First-principles data

| Crystal | Symmetry | System | Theory | Remark | Result |
|---|---|---|---|---|---|
| oxygen vacancy in amorphous indium–gallium oxide (In:Ga atomic ratio 1:5) | - | 180-atom cell, configuration 3, Fermi energy at the conduction band edge, ½O2 reference | HISS | a learned potential made the glass; not checked against measurements; corrected for the glass's own relaxation | lowest formation energy plus long-range migration barrier (charge +2) 5.52 eV |
| beta-Si3N4 | P63/m | C on N's site, charge +1, C3 symmetry | PBEsol at r2SCAN's lattice | - | bond length C-N (at the defect) 1.651 Å |